Calculated properties

Task: estimate the transition-state theory on r²SCAN+rVV10 result for tricarbonyl(trimethylenemethane)ruthenium adsorbed on a full inhibitor layer of tris(dimethylamino)(methyl)silane (bound by SiMe(NMe2)3 + H* → SiC5H15N2* + C2H7N; 1.4 per nm²) on non-crystalline SiO2 with 4.1 surface OH groups per square nanometer (A = 1.45 nm² per cell) (remark: not checked against measurements; one patch of a glass that a learned potential made; the slab has a lower form; with estimated vibrations).
Answer: activation energy of non-dissociative desorption at 250 °C (Arrhenius) 0.52 eV, log10 A (s⁻¹), molecular desorption, 250 °C 17.6, lg(k_des/s⁻¹), molecular desorption, T = 150 °C 11.3 and lg(k_des/s⁻¹), molecular desorption, T = 250 °C 12.5

Q: What does transition-state theory on rev-vdW-DF2//r²SCAN+rVV10 give for butanethiol adsorbed on monoclinic HfO2(001) (aminated, bridging NH2: 3.8 nm⁻², bridging OH: 3.8 nm⁻²) (A = 1.06 nm² per cell) (remark: not checked against measurements; the slab has a lower form)?
A: The activation energy of non-dissociative desorption at 250 °C (Arrhenius) is 0.58 eV, the lg(k_des/s⁻¹), molecular desorption, T = 150 °C is 10.8, the lg(k_des/s⁻¹), molecular desorption, T = 250 °C is 12.2 and the lg(k_des/s⁻¹), molecular desorption, T = 350 °C is 13.0.